Simulation summary

Calculations on Fm-3m CoO(100) on Cmc21 Al4CO4(010) with r2SCAN+rVV10 yield a work of separation of 0.93 J/m², a shortest distance across of 1.84 Å and an interface dipole of -0.45 eV. With HSE06 + spin-orbit coupling, we obtain for the AlAs/AlGaAs (Al content 37.5%) heterojunction, pseudomorphic on Al0.375Ga0.625As(110) an electron barrier from the first layer into the second of 0.186 eV, a hole barrier from the first layer into the second of -0.357 eV, a calculated first layer's gap of 1.977 eV and a calculated second layer's gap of 1.805 eV. With r2SCAN+rVV10, we obtain for tetragonal MoSi2 (001) deposited on fcc Cu (100) a work of separation of 3.44 J/m², a shortest distance across of 2.26 Å and a contact potential of -0.07 eV. Calculations on MgCu2-type HfMo2 (111) deposited on hexagonal Al5C3N (0001) with r2SCAN+rVV10 (remark: this method failed a lab check: work of separation) yield a work of separation of 2.26 J/m². With r2SCAN+rVV10 with HSE06 band edges, we obtain for Fm-3m Ni(100) on Fm-3m LiF(100) (remark: this method failed a lab check: a barrier's change between two metals on one substrate) an electron barrier of 5.92 eV and a hole barrier of 5.93 eV. With r2SCAN+rVV10, we obtain for Cd (0001) on CaF2 (110) (remark: this method failed a lab check: a work of adhesion's change between two substrates) a work of separation of 0.42 J/m², a work of adhesion (at most twice the metal's surface energy) of 0.42 J/m² and a contact angle of 95 degrees. Calculations on Co-for-Ti substitution at the TiSi2(010)/Si(001) interface, TiSi2 in the C54 phase (0.67 x 10^14 cm^-2) with DFT (r2SCAN) (remark: another sort of site lies lower; an idealized interface; this method failed its lab check) yield a shift of the electron barrier (doped less clean) of 0.04 eV. With r2SCAN+rVV10, we obtain for cubic ZrIr3 (111) deposited on trigonal Se (10-10) a shortest distance across of 2.36 Å and an interface dipole of -0.47 eV. Calculations on Pt(001) on CaO(110) (rock salt structure) with r2SCAN+rVV10 (remark: this method failed a lab check: a work of adhesion's change between two substrates) yield a work of separation of 2.12 J/m², a work of adhesion (at most twice the metal's surface energy) of 2.12 J/m² and a contact angle of 99 degrees. With DFT (r2SCAN), we obtain for the ZrGe/InGaAs2 (110) contact an interface energy of 0.74 J/m². With r2SCAN+rVV10, we obtain for Pt (001) on Sc2Si2O7 (110) a spacing of 2.00 Å. With r2SCAN+rVV10 with HSE06 band edges, we obtain for cubic LaMg2 (100)/hexagonal SrCuAs (10-10) (remark: this method failed a lab check: a barrier's change between two metals on one substrate) an electron barrier of 0.47 eV and a hole barrier of 0.05 eV.